- In2GaAlSb4 (Cm), +4.5% biaxial strain in the (001) plane: r2SCAN volume 34 Å³ per atom